transition-state theory on optB88-vdW//r²SCAN+rVV10 predicts that the reaction O-[C3H9Si]* + HfCp2Cl2 → O-Hf(C5H5)2Cl* + [C3H9Si]Cl (HfCp2Cl2 = dichlorobis(cyclopentadienyl)hafnium) at a full inhibitor layer of (dimethylamino)trimethylsilane (bound by SiMe3(NMe2) + H* → SiC3H9* + C2H7N; 2.8 per nm²) on amorphous SiO2 with 4.1 OH per nm² (1.45 nm² cell, gas at 10 Pa) (remark: not checked against measurements; a higher saddle may lie on the way; one patch of a glass that a learned potential made; the slab has a lower form; with estimated vibrations) has an Arrhenius activation energy of the surface reaction starting from the adsorbed state at 250 °C of 2.63 eV, a common logarithm of the forward reaction rate coefficient (per second, from the adsorbed state) at 250 °C of -14.8, a base-10 logarithm of the reverse rate coefficient in s⁻¹ at 250 °C of -4.6 and a log10 of the reactive sticking coefficient at 250 °C of -25.4.